Calculations on ordered Hf<sub>0.625</sub>Zr<sub>0.375</sub>N (#10) with r2SCAN yield a shortest distance from Hf to its first shell of neighbours of 2.229 Å and a longest distance from Hf to its first shell of neighbours of 2.271 Å.